Computed values

According to mBJ, KCaBi in P4/nmm has a theoretical Eg^dir − Eg (mBJ) of 0.14 eV.